DFT results

orthorhombic Li₃PS₄ (Pmn2₁) by r²SCAN+rVV10 -> density ρ 1.93 g/cm^3, energy relative to competing phases -16 meV per atom, cohesive energy per atom 3.67 eV atom⁻¹
tetragonal ordered Ba₀.₅Ca₀.₅Tl₃ (P4/mmm), (100) facet by r2SCAN meta-GGA -> WF 3.41 eV